Computed values

compound  space group  system  functional  remark  result
Sc3Ru2Pt  -  (101) thin film, thickness ≈ 12 Å, indexed as {310} in the underlying cubic cell, Co substituted for the outermost Ru  PBEsol  -  mean distance to the closest neighbouring atom 2.643 Å; height difference Δz between the highest and lowest atoms 10.86 Å; substituent–host NN distance in the slab 2.422 Å
Co2Pt3Ni (0001)  No. 164  19.3 Å thick layer  r²SCAN  -  mean distance to the closest neighbouring atom 2.576 Å; slab thickness d between the centres of the outermost atoms 17.26 Å; minimum interatomic distance 2.523 Å
VPt5Ni6 (001)  No. 71  16.9 Å thick layer  PBEsol  -  mean distance to the closest neighbouring atom 2.524 Å; slab thickness d between the centres of the outermost atoms 14.98 Å; minimum interatomic distance 2.419 Å
GdFe2B2  I4/mmm  (101) surface, 10.0 Å film  PBEsol  -  mean distance to the closest neighbouring atom 2.119 Å; slab thickness d between the centres of the outermost atoms 8.682 Å; minimum interatomic distance 1.905 Å
LaZr8 (001)  No. 139  4.5 Å thick layer  r²SCAN  -  mean distance to the closest neighbouring atom 3.020 Å; slab thickness d between the centres of the outermost atoms 3.375 Å; minimum interatomic distance 2.935 Å
BaRuRhP2 (100)  No. 119  5.9 Å thick layer  r²SCAN  -  mean distance to the closest neighbouring atom 2.500 Å; slab thickness d between the centres of the outermost atoms 4.098 Å; minimum interatomic distance 2.255 Å
BiAlTe3  P21/m  (010) surface, 12.4 Å film  HSE06  -  mean distance to the closest neighbouring atom 2.727 Å; slab thickness d between the centres of the outermost atoms 11.66 Å; minimum interatomic distance 2.568 Å
V2RhC (11-20)  No. 194  5.7 Å thick layer  r²SCAN  -  mean distance to the closest neighbouring atom 2.102 Å; slab thickness d between the centres of the outermost atoms 4.511 Å; minimum interatomic distance 1.963 Å
HfTa5Mo6 (001)  No. 71  6.8 Å thick layer  r²SCAN  -  mean distance to the closest neighbouring atom 2.762 Å; slab thickness d between the centres of the outermost atoms 4.613 Å; minimum interatomic distance 2.731 Å
AlSiP3  Pnma  (100) surface, 11.7 Å film  HSE06  -  mean distance to the closest neighbouring atom 2.241 Å; slab thickness d between the centres of the outermost atoms 10.69 Å; minimum interatomic distance 2.165 Å
Hf3TiS8  R-3m  sheet, 2 layers  HSE06+D3  -  mean distance to the closest neighbouring atom 2.474 Å; height difference Δz between the highest and lowest atoms 9.025 Å; average interlayer distance d 6.116 Å
YCoSb2 (101)  No. 129  7.8 Å thick layer  r²SCAN  -  mean distance to the closest neighbouring atom 2.690 Å; slab thickness d between the centres of the outermost atoms 7.238 Å; minimum interatomic distance 2.454 Å
Ti2RuAu (110)  No. 123  8.6 Å thick layer  r²SCAN  -  mean distance to the closest neighbouring atom 2.608 Å; slab thickness d between the centres of the outermost atoms 6.520 Å; minimum interatomic distance 2.499 Å
InAu2SnBi (010)  No. 12  8.9 Å thick layer  PBEsol  -  mean distance to the closest neighbouring atom 2.790 Å; slab thickness d between the centres of the outermost atoms 7.054 Å; minimum interatomic distance 2.719 Å
ZrAuAl2  -  (001) thin film, around 13 Å in thickness, indices relative to the ordered structure's axes, outermost Al exchanged for Sn  PBEsol  -  mean distance to the closest neighbouring atom 2.675 Å; height difference Δz between the highest and lowest atoms 13.07 Å; substituent–host NN distance in the slab 2.778 Å
MgNbCo2  Fm-3m  (110) surface, 10.6 Å film  r²SCAN  -  mean distance to the closest neighbouring atom 2.536 Å; slab thickness d between the centres of the outermost atoms 9.019 Å; minimum interatomic distance 2.458 Å
TiAg2  P6/mmm  (10-11) surface, 11.1 Å film  r²SCAN  -  mean distance to the closest neighbouring atom 2.642 Å; slab thickness d between the centres of the outermost atoms 9.615 Å; minimum interatomic distance 2.472 Å
Ti5MoMn6 (001)  No. 71  12.5 Å thick layer  PBEsol  -  mean distance to the closest neighbouring atom 2.501 Å; slab thickness d between the centres of the outermost atoms 10.49 Å; minimum interatomic distance 2.462 Å
LaAuCuGa2  P4/nmm  (110) surface, 4.3 Å film  r²SCAN  -  mean distance to the closest neighbouring atom 2.602 Å; slab thickness d between the centres of the outermost atoms 2.651 Å; minimum interatomic distance 2.451 Å
TiIr4Al5  P4/mmm  (110) surface, 8.3 Å film  r²SCAN  -  mean distance to the closest neighbouring atom 2.553 Å; slab thickness d between the centres of the outermost atoms 6.650 Å; minimum interatomic distance 2.495 Å
Cd3Se2Te (010)  No. 44  13.2 Å thick layer  HSE06  -  mean distance to the closest neighbouring atom 2.651 Å; slab thickness d between the centres of the outermost atoms 11.49 Å; minimum interatomic distance 2.600 Å
SrIr2SnSb  P4/nmm  (100) surface, 6.6 Å film  r²SCAN  -  mean distance to the closest neighbouring atom 2.732 Å; slab thickness d between the centres of the outermost atoms 4.743 Å; minimum interatomic distance 2.525 Å
SrAg4  I4/mmm  (100) surface, 8.6 Å film  r²SCAN  -  mean distance to the closest neighbouring atom 2.832 Å; slab thickness d between the centres of the outermost atoms 6.972 Å; minimum interatomic distance 2.662 Å
LaAu2ZnAl  -  (100) thin film, t ≈ 8 Å, outermost Al atoms replaced with Ga  PBEsol  -  mean distance to the closest neighbouring atom 2.656 Å; height difference Δz between the highest and lowest atoms 6.535 Å; substituent–host NN distance in the slab 2.509 Å
RaAg2SiSe4 (001)  No. 23  4.2 Å thick layer  r²SCAN  -  mean distance to the closest neighbouring atom 2.511 Å; slab thickness d between the centres of the outermost atoms 2.818 Å; minimum interatomic distance 2.314 Å
La3Ag2Al4  C2/m  (110) surface, 8.5 Å film  r²SCAN  -  mean distance to the closest neighbouring atom 2.850 Å; slab thickness d between the centres of the outermost atoms 6.536 Å; minimum interatomic distance 2.666 Å
LaYO2Te (100)  No. 107  6.0 Å thick layer  r²SCAN  -  mean distance to the closest neighbouring atom 2.440 Å; slab thickness d between the centres of the outermost atoms 4.033 Å; minimum interatomic distance 2.099 Å
Cs2VF4  I4/mmm  (100) surface, 8.5 Å film  HSE06  not the ground state  mean distance to the closest neighbouring atom 2.330 Å; slab thickness d between the centres of the outermost atoms 6.802 Å; minimum interatomic distance 2.052 Å
V3Ru2Fe2  -  (0001) thin film, around 12 Å in thickness, indices relative to the ordered structure's axes, outermost Fe exchanged for Co  PBEsol  -  mean distance to the closest neighbouring atom 2.355 Å; height difference Δz between the highest and lowest atoms 10.14 Å; substituent–host NN distance in the slab 2.112 Å
anticotunnite magnesium silicide (010)  -  8.3 Å thick layer  r²SCAN  -  mean distance to the closest neighbouring atom 2.643 Å; slab thickness d between the centres of the outermost atoms 6.446 Å; minimum interatomic distance 2.591 Å
barium copper sulfur fluoride (100)  No. 129  16.1 Å thick layer  HSE06  -  mean distance to the closest neighbouring atom 2.448 Å; slab thickness d between the centres of the outermost atoms 15.07 Å; minimum interatomic distance 2.246 Å
ThCr2Si2-type SmCo2Si2 (101)  -  3.6 Å thick layer  PBEsol  -  mean distance to the closest neighbouring atom 2.328 Å; slab thickness d between the centres of the outermost atoms 2.974 Å; minimum interatomic distance 2.150 Å